DFT results

Calculations on the Al16Ti7OsO40(101) surface (Pmm2) with r2SCAN yield a surface energy of 1.07 J/m².
With r2SCAN, we obtain for W5Si3 (I4/mcm) a formation energy of -0.16 eV per atom. Measurements on it find a formation enthalpy of -195 kJ/mol, or -0.252 eV/atom (tetragonal, 298 K).
With DD-r2SCANH with spin-orbit coupling, we obtain for KInO2 (R-3m) a calculated band gap of 5.12 eV.
With RPBE, we obtain for the Mg6Ti2N(0001) surface (P-3m1) an adsorption energy of Cl by RPBE of -1.42 eV, an adsorption energy of OH by RPBE of -1.21 eV and an adsorption energy of Cl less that of OH by RPBE of -0.21 eV.
Calculations on ScHf3N5 (Cm) with r2SCAN yield a formation energy of -1.92 eV per atom.
With PBEsol, we obtain for Y5Ge4Te (Pmmn) a bulk modulus of 80 GPa.
Calculations on Vac_{O}^0 in Ca2PbSnSi2O10 (P2_1) with r2SCAN yield a change of the net moment by a vacancy of 0.00 μB.
Calculations on RuSi (ruthenium monosilicide) (Cmcm) with r2SCAN yield a formation energy of -0.50 eV per atom. Experiment gives RuSi (phase not stated) a formation enthalpy of -84.098 kJ/mol.
With r2SCAN, we obtain for TaPt2 (Pnma) a formation energy of -0.77 eV per atom.
With r2SCAN, we obtain for the AlZr2SiSe2(001) surface (P-4m2) (remark: on (001), nearest to Se and Zr) a barrier to splitting gaseous H2 in r2SCAN of 1.94 eV, a transition-state energy for splitting H2 in r2SCAN of 1.94 eV and an energy of H2's fragments side by side in r2SCAN of 1.67 eV.
Calculations on K5Bi4SbSe2S8 (R-3m) with r2SCAN+rVV10 yield a formation energy of -0.92 eV per atom.
Calculations on BaGd6Sc7O13F (R3) with HSE06 yield a calculated band gap of 0.76 eV.
With r2SCAN, we obtain for the (031) surface of ThMn2Pt3Sb3 (Imm2) a surface energy of 1.03 J/m².
Calculations on IrTaO4 (P2_1/c) with HSE06 yield a magnetic moment of 0.00 μB per atom.
With r2SCAN+rVV10, we obtain for the PbSbTeSeI(0001) surface (P321) a surface energy of 0.09 J/m².
Calculations on NiRh3O8 (Fmmm) with r2SCAN (remark: the magnetic order is undecided) yield a magnetic moment of 0.15 μB per atom.
With r2SCAN, we obtain for InPO4 (I41/a) a magnetic moment of 0.00 μB per atom.
With r2SCAN, we obtain for Co2RhPt (P2/m) a magnetic moment of 1.36 μB per atom.
Calculations on LuBiO2 (R-3m) with r2SCAN yield a bulk modulus of 121 GPa.
Calculations on V2Al5Ge (P4/mmm) with r2SCAN yield an energy above competing phases of 49 meV/atom and a states at Fermi level of 0.07 per eV per atom.
With HSE06, we obtain for Ti6Sn4W3MoO32 (P1) a calculated band gap of 3.56 eV.
Calculations on La4Y2O9 (C2/m) with r2SCAN yield a shear modulus of 51 GPa and a Young's modulus of 136 GPa.
With r2SCAN+rVV10, we obtain for SrLaInS4 (Pnma) a shear modulus of 29 GPa and a Young's modulus of 75 GPa.
With r2SCAN+rVV10, we obtain for CuAlTe2 (Pmc21) a calculated band gap of 1.24 eV. When CuAlTe2 (I-42d) is measured, the band gap is 2.06 eV.